{"formula": "isolated Li⁰–Cd⁰ atom pair", "case": "lowest electronic state found, relative to the separate atoms", "xc": "scalar-relativistic ωB97M-V", "remark": "not checked against measurements", "pair potential V(r) at r = 0.1 Å [eV]": 9665.1, "pair potential V(r) at r = 0.125 Å [eV]": 6659.3, "pair potential V(r) at r = 0.15 Å [eV]": 4837.8, "pair potential V(r) at r = 0.2 Å [eV]": 2867.1, "pair potential V(r) at r = 0.25 Å [eV]": 1854.9, "pair potential V(r) at r = 0.3 Å [eV]": 1239.9}
{"formula": "isolated Ag⁰–Cd⁰ atom pair", "case": "lowest electronic state found, relative to the separate atoms", "xc": "scalar-relativistic Hartree-Fock", "remark": "not checked against measurements", "pair potential V(r) at r = 0.8 Å [eV]": 628.4, "pair potential V(r) at r = 0.9 Å [eV]": 394.8, "pair potential V(r) at r = 1 Å [eV]": 257.1, "pair potential V(r) at r = 1.1 Å [eV]": 168.7, "pair potential V(r) at r = 1.2 Å [eV]": 112.9, "pair potential V(r) at r = 1.3 Å [eV]": 76.43}
{"formula": "isolated Pd⁰–Xe⁰ atom pair", "case": "lowest electronic state found, relative to the separate atoms", "xc": "scalar-relativistic LDA", "remark": "not checked against measurements", "pair potential V(r) at r = 1.4 Å [eV]": 44.28, "pair potential V(r) at r = 1.5 Å [eV]": 27.93, "pair potential V(r) at r = 1.6 Å [eV]": 17.31, "pair potential V(r) at r = 1.8 Å [eV]": 5.856, "pair potential V(r) at r = 2 Å [eV]": 1.125, "pair potential V(r) at r = 2.2 Å [eV]": -0.613}
{"formula": "an isolated pair of neutral Ca and V atoms", "case": "lowest electronic state found, relative to the separate atoms", "xc": "scalar-relativistic ωB97M-V", "remark": "not checked against measurements", "pair potential V(r) at r = 0.2 Å [eV]": 8820.5, "pair potential V(r) at r = 0.25 Å [eV]": 5547.3, "pair potential V(r) at r = 0.3 Å [eV]": 3636.7, "pair potential V(r) at r = 0.35 Å [eV]": 2463.1, "pair potential V(r) at r = 0.4 Å [eV]": 1716.3, "pair potential V(r) at r = 0.45 Å [eV]": 1236.0}
{"formula": "an isolated pair of neutral Ca and Ga atoms", "case": "lowest electronic state found, relative to the separate atoms", "xc": "scalar-relativistic r²SCAN", "remark": "not checked against measurements", "pair potential V(r) at r = 0.2 Å [eV]": 11412.1, "pair potential V(r) at r = 0.25 Å [eV]": 6957.9, "pair potential V(r) at r = 0.3 Å [eV]": 4489.8, "pair potential V(r) at r = 0.35 Å [eV]": 3058.8, "pair potential V(r) at r = 0.4 Å [eV]": 2184.1, "pair potential V(r) at r = 0.45 Å [eV]": 1598.2}
{"formula": "isolated Cr⁰–Cu⁰ atom pair", "case": "lowest electronic state found, relative to the separate atoms", "xc": "scalar-relativistic LDA", "remark": "not checked against measurements", "pair potential V(r) at r = 0.6 Å [eV]": 592.3, "pair potential V(r) at r = 0.7 Å [eV]": 330.8, "pair potential V(r) at r = 0.8 Å [eV]": 195.9, "pair potential V(r) at r = 0.9 Å [eV]": 119.0, "pair potential V(r) at r = 1 Å [eV]": 72.53, "pair potential V(r) at r = 1.1 Å [eV]": 44.20}
{"formula": "isolated P⁰–Cd⁰ atom pair", "case": "lowest electronic state found, relative to the separate atoms", "xc": "scalar-relativistic r²SCAN", "remark": "not checked against measurements", "pair potential V(r) at r = 1.2 Å [eV]": 45.67, "pair potential V(r) at r = 1.3 Å [eV]": 30.25, "pair potential V(r) at r = 1.4 Å [eV]": 20.09, "pair potential V(r) at r = 1.5 Å [eV]": 13.25, "pair potential V(r) at r = 1.6 Å [eV]": 8.589, "pair potential V(r) at r = 1.8 Å [eV]": 3.283}
{"formula": "isolated Co⁰–Bi⁰ atom pair", "case": "lowest electronic state found, relative to the separate atoms", "xc": "scalar-relativistic PBE0", "remark": "not checked against measurements; lacks spin-orbit coupling, which matters here", "pair potential V(r) at r = 1.6 Å [eV]": 13.37, "pair potential V(r) at r = 1.8 Å [eV]": 4.331, "pair potential V(r) at r = 2 Å [eV]": 0.574, "pair potential V(r) at r = 2.2 Å [eV]": -0.925}
{"formula": "isolated Ni⁰–W⁰ atom pair", "case": "lowest electronic state found, relative to the separate atoms", "xc": "scalar-relativistic LDA", "remark": "not checked against measurements; lacks spin-orbit coupling, which matters here", "pair potential V(r) at r = 1.6 Å [eV]": 1.337, "pair potential V(r) at r = 1.8 Å [eV]": -2.767, "pair potential V(r) at r = 2 Å [eV]": -3.958}
{"formula": "isolated Hg⁰–Pb⁰ atom pair", "case": "lowest electronic state found, relative to the separate atoms", "xc": "scalar-relativistic LDA", "remark": "not checked against measurements", "pair potential V(r) at r = 0.45 Å [eV]": 8428.0, "pair potential V(r) at r = 0.5 Å [eV]": 5891.1, "pair potential V(r) at r = 0.6 Å [eV]": 3135.1, "pair potential V(r) at r = 0.7 Å [eV]": 1790.9, "pair potential V(r) at r = 0.8 Å [eV]": 1062.4, "pair potential V(r) at r = 0.9 Å [eV]": 651.6}
{"formula": "isolated Co⁰–Rb⁰ atom pair", "case": "lowest electronic state found, relative to the separate atoms", "xc": "scalar-relativistic PBE0", "remark": "not checked against measurements", "pair potential V(r) at r = 0.25 Å [eV]": 10206.9, "pair potential V(r) at r = 0.3 Å [eV]": 6757.1, "pair potential V(r) at r = 0.35 Å [eV]": 4469.4, "pair potential V(r) at r = 0.4 Å [eV]": 3078.2, "pair potential V(r) at r = 0.45 Å [eV]": 2208.0, "pair potential V(r) at r = 0.5 Å [eV]": 1617.3}
{"formula": "isolated H⁰–Ir⁰ atom pair", "case": "lowest electronic state found, relative to the separate atoms", "xc": "scalar-relativistic ωB97M-V", "remark": "not checked against measurements; lacks spin-orbit coupling, which matters here", "pair potential V(r) at r = 1 Å [eV]": 4.890, "pair potential V(r) at r = 1.1 Å [eV]": 1.143, "pair potential V(r) at r = 1.2 Å [eV]": -1.068, "pair potential V(r) at r = 1.3 Å [eV]": -2.308}
{"formula": "isolated H⁰–C⁰ atom pair", "case": "lowest electronic state found, relative to the separate atoms", "xc": "scalar-relativistic LDA", "remark": "not checked against measurements", "pair potential V(r) at r = 0.6 Å [eV]": 9.253, "pair potential V(r) at r = 0.7 Å [eV]": 2.640, "pair potential V(r) at r = 0.8 Å [eV]": -0.936, "pair potential V(r) at r = 0.9 Å [eV]": -2.798}
{"formula": "isolated K⁰–Ru⁰ atom pair", "case": "lowest electronic state found, relative to the separate atoms", "xc": "scalar-relativistic ωB97M-V", "remark": "not checked against measurements", "pair potential V(r) at r = 0.25 Å [eV]": 8845.7, "pair potential V(r) at r = 0.3 Å [eV]": 5879.8, "pair potential V(r) at r = 0.35 Å [eV]": 4044.8, "pair potential V(r) at r = 0.4 Å [eV]": 2804.9, "pair potential V(r) at r = 0.45 Å [eV]": 2012.7, "pair potential V(r) at r = 0.5 Å [eV]": 1484.8}
{"formula": "isolated Nb⁰–Os⁰ atom pair", "case": "lowest electronic state found, relative to the separate atoms", "xc": "scalar-relativistic LDA", "remark": "not checked against measurements; lacks spin-orbit coupling, which matters here", "pair potential V(r) at r = 1.1 Å [eV]": 128.4, "pair potential V(r) at r = 1.2 Å [eV]": 73.99, "pair potential V(r) at r = 1.3 Å [eV]": 40.47, "pair potential V(r) at r = 1.4 Å [eV]": 19.82, "pair potential V(r) at r = 1.5 Å [eV]": 7.236, "pair potential V(r) at r = 1.6 Å [eV]": -0.254}
{"formula": "isolated H⁰–Br⁰ atom pair", "case": "lowest electronic state found, relative to the separate atoms", "xc": "scalar-relativistic r²SCAN", "remark": "not checked against measurements", "pair potential V(r) at r = 0.05 Å [eV]": 6785.5, "pair potential V(r) at r = 0.07 Å [eV]": 4251.7, "pair potential V(r) at r = 0.1 Å [eV]": 2495.0, "pair potential V(r) at r = 0.125 Å [eV]": 1740.7, "pair potential V(r) at r = 0.15 Å [eV]": 1267.3, "pair potential V(r) at r = 0.2 Å [eV]": 725.2}
{"formula": "isolated Ar⁰–Ca⁰ atom pair", "case": "lowest electronic state found, relative to the separate atoms", "xc": "scalar-relativistic PBE0", "remark": "not checked against measurements", "pair potential V(r) at r = 0.5 Å [eV]": 834.6, "pair potential V(r) at r = 0.6 Å [eV]": 510.6, "pair potential V(r) at r = 0.7 Å [eV]": 333.4, "pair potential V(r) at r = 0.8 Å [eV]": 214.6, "pair potential V(r) at r = 0.9 Å [eV]": 138.4, "pair potential V(r) at r = 1 Å [eV]": 93.01}
{"formula": "isolated Sr⁰–Xe⁰ atom pair", "case": "lowest electronic state found, relative to the separate atoms", "xc": "scalar-relativistic ωB97M-V", "remark": "not checked against measurements", "pair potential V(r) at r = 0.35 Å [eV]": 8085.9, "pair potential V(r) at r = 0.4 Å [eV]": 5547.1, "pair potential V(r) at r = 0.45 Å [eV]": 3960.1, "pair potential V(r) at r = 0.5 Å [eV]": 2939.4, "pair potential V(r) at r = 0.6 Å [eV]": 1718.2, "pair potential V(r) at r = 0.7 Å [eV]": 1024.9}
{"formula": "isolated Ti⁰–Kr⁰ atom pair", "case": "lowest electronic state found, relative to the separate atoms", "xc": "scalar-relativistic ωB97M-V", "remark": "not checked against measurements", "pair potential V(r) at r = 0.6 Å [eV]": 783.1, "pair potential V(r) at r = 0.7 Å [eV]": 487.0, "pair potential V(r) at r = 0.8 Å [eV]": 311.4, "pair potential V(r) at r = 0.9 Å [eV]": 201.0, "pair potential V(r) at r = 1 Å [eV]": 131.5, "pair potential V(r) at r = 1.1 Å [eV]": 88.44}
{"formula": "an isolated pair of neutral Ar and Cr atoms", "case": "lowest electronic state found, relative to the separate atoms", "xc": "scalar-relativistic CCSD(T)", "remark": "not checked against measurements", "pair potential V(r) at r = 1.1 Å [eV]": 51.91, "pair potential V(r) at r = 1.2 Å [eV]": 35.43, "pair potential V(r) at r = 1.3 Å [eV]": 24.32, "pair potential V(r) at r = 1.4 Å [eV]": 16.75, "pair potential V(r) at r = 1.6 Å [eV]": 7.835, "pair potential V(r) at r = 1.8 Å [eV]": 3.694}
{"formula": "isolated Ba⁰–Hf⁰ atom pair", "case": "lowest electronic state found, relative to the separate atoms", "xc": "scalar-relativistic LDA", "remark": "not checked against measurements", "pair potential V(r) at r = 0.9 Å [eV]": 473.4, "pair potential V(r) at r = 1 Å [eV]": 301.8}
{"formula": "isolated Si⁰–Ru⁰ atom pair", "case": "lowest electronic state found, relative to the separate atoms", "xc": "scalar-relativistic MP2", "remark": "not checked against measurements", "pair potential V(r) at r = 0.5 Å [eV]": 1157.1, "pair potential V(r) at r = 0.6 Å [eV]": 659.4, "pair potential V(r) at r = 0.7 Å [eV]": 400.7, "pair potential V(r) at r = 0.8 Å [eV]": 251.3, "pair potential V(r) at r = 0.9 Å [eV]": 157.6, "pair potential V(r) at r = 1 Å [eV]": 96.41}
{"formula": "isolated Kr⁰–Hg⁰ atom pair", "case": "lowest electronic state found, relative to the separate atoms", "xc": "scalar-relativistic Hartree-Fock", "remark": "not checked against measurements", "pair potential V(r) at r = 2.4 Å [eV]": 2.323, "pair potential V(r) at r = 2.6 Å [eV]": 1.385, "pair potential V(r) at r = 2.8 Å [eV]": 0.833, "pair potential V(r) at r = 3 Å [eV]": 0.502, "pair potential V(r) at r = 3.25 Å [eV]": 0.266, "pair potential V(r) at r = 3.5 Å [eV]": 0.140}
{"formula": "isolated Kr⁰–Ru⁰ atom pair", "case": "lowest electronic state found, relative to the separate atoms", "xc": "scalar-relativistic Hartree-Fock", "remark": "not checked against measurements", "pair potential V(r) at r = 1.4 Å [eV]": 37.50, "pair potential V(r) at r = 1.5 Å [eV]": 25.98, "pair potential V(r) at r = 1.6 Å [eV]": 18.03, "pair potential V(r) at r = 1.8 Å [eV]": 9.090, "pair potential V(r) at r = 2 Å [eV]": 4.769, "pair potential V(r) at r = 2.2 Å [eV]": 2.464}
{"formula": "isolated Li⁰–Re⁰ atom pair", "case": "lowest electronic state found, relative to the separate atoms", "xc": "scalar-relativistic CCSD(T)", "remark": "not checked against measurements; lacks spin-orbit coupling, which matters here; less sure, as one determinant describes the pair poorly", "pair potential V(r) at r = 2.2 Å [eV]": -0.037}
{"formula": "isolated Ga⁰–Re⁰ atom pair", "case": "lowest electronic state found, relative to the separate atoms", "xc": "scalar-relativistic MP2", "remark": "not checked against measurements; lacks spin-orbit coupling, which matters here", "pair potential V(r) at r = 1.8 Å [eV]": 3.838, "pair potential V(r) at r = 2 Å [eV]": 0.961, "pair potential V(r) at r = 2.2 Å [eV]": -0.030}
{"formula": "isolated Si⁰–Rh⁰ atom pair", "case": "lowest electronic state found, relative to the separate atoms", "xc": "scalar-relativistic Hartree-Fock", "remark": "not checked against measurements", "pair potential V(r) at r = 0.5 Å [eV]": 1181.6, "pair potential V(r) at r = 0.6 Å [eV]": 676.1, "pair potential V(r) at r = 0.7 Å [eV]": 410.6, "pair potential V(r) at r = 0.8 Å [eV]": 257.4, "pair potential V(r) at r = 0.9 Å [eV]": 161.8, "pair potential V(r) at r = 1 Å [eV]": 100.9}
{"formula": "an isolated pair of neutral F and Ru atoms", "case": "lowest electronic state found, relative to the separate atoms", "xc": "scalar-relativistic LDA", "remark": "not checked against measurements", "pair potential V(r) at r = 1.1 Å [eV]": 24.42, "pair potential V(r) at r = 1.2 Å [eV]": 12.20, "pair potential V(r) at r = 1.3 Å [eV]": 4.274, "pair potential V(r) at r = 1.4 Å [eV]": -0.496, "pair potential V(r) at r = 1.5 Å [eV]": -3.212, "pair potential V(r) at r = 1.6 Å [eV]": -4.637}
{"formula": "isolated B⁰–W⁰ atom pair", "case": "lowest electronic state found, relative to the separate atoms", "xc": "scalar-relativistic CCSD(T)", "remark": "not checked against measurements; lacks spin-orbit coupling, which matters here", "pair potential V(r) at r = 1.3 Å [eV]": 6.876, "pair potential V(r) at r = 1.4 Å [eV]": 2.750, "pair potential V(r) at r = 1.5 Å [eV]": 0.246, "pair potential V(r) at r = 1.6 Å [eV]": -1.268, "pair potential V(r) at r = 1.8 Å [eV]": -2.466}
{"formula": "an isolated pair of neutral Ba and Ta atoms", "case": "lowest electronic state found, relative to the separate atoms", "xc": "scalar-relativistic ωB97M-V", "remark": "not checked against measurements", "pair potential V(r) at r = 0.4 Å [eV]": 8600.7, "pair potential V(r) at r = 0.45 Å [eV]": 5941.8, "pair potential V(r) at r = 0.5 Å [eV]": 4249.9, "pair potential V(r) at r = 0.6 Å [eV]": 2329.4, "pair potential V(r) at r = 0.7 Å [eV]": 1335.1, "pair potential V(r) at r = 0.8 Å [eV]": 793.4}
{"formula": "isolated Cl⁰–Sb⁰ atom pair", "case": "lowest electronic state found, relative to the separate atoms", "xc": "scalar-relativistic Hartree-Fock", "remark": "not checked against measurements", "pair potential V(r) at r = 2 Å [eV]": -0.276, "pair potential V(r) at r = 2.2 Å [eV]": -1.561}
{"formula": "isolated Cr⁰–Re⁰ atom pair", "case": "lowest electronic state found, relative to the separate atoms", "xc": "scalar-relativistic r²SCAN", "remark": "not checked against measurements; lacks spin-orbit coupling, which matters here", "pair potential V(r) at r = 1 Å [eV]": 124.1, "pair potential V(r) at r = 1.1 Å [eV]": 71.68, "pair potential V(r) at r = 1.2 Å [eV]": 40.55, "pair potential V(r) at r = 1.3 Å [eV]": 21.91, "pair potential V(r) at r = 1.4 Å [eV]": 11.05, "pair potential V(r) at r = 1.5 Å [eV]": 4.980}